At the r2SCAN meta-GGA level, an O atom (bonded to 2 In and 1 Ga; 3.51 Å from the defect) at interstitial H (charge +1; as a hydroxyl; nearest metals Ga at 2.4 Å, In at 2.7 Å, Ga at 2.8 Å, Zn at 2.9 Å and Ga at 2.9 Å) in underdense amorphous InGaZnO$_{4}$ of density 5.53 g/cm³ (remark: such values missed their lab check; a learned potential made the glass) shows a C_Q(¹⁷O) of 4.56 MHz and an asymmetry parameter of the nuclear quadrupole interaction of 0.61.

According to RPBE//r2SCAN+rVV10, the etch step (*O)2Si(CH3)2 + HF(g) + H2O(g) → (*O)2SiF(CH3) + CH4(g) + H2O(g) (HF replacing CH3, with H2O as the proton's relay) on a-SiO$_{2}$ with 4.1 Si-CH$_{3}$ groups/nm² (site: Si, initial bonds: O 1.64 Å, O 1.65 Å, C 1.84 Å, C 1.85 Å, bond broken: 1.85 Å, cell area: 1.45 nm²) (remark: r2SCAN+rVV10 missed its lab check on barriers; may include the release of crowding strain; one patch of a glass that a learned potential made; one site of one small amorphous model) has a forward barrier from the adsorbed state of 2.44 eV, an E(TS) − E(separated reactants) of 2.02 eV and a reverse barrier from the adsorbed products of 3.53 eV.